At the r²SCAN+rVV10 level, CaGeCl4 (C2) shows a m*_DOS,h of 2.9 m0, an effective density of states at the valence band edge at 300 K of 1.2e+20 per cm³ and an energy separation ΔE to the next valence band of 1.48 eV.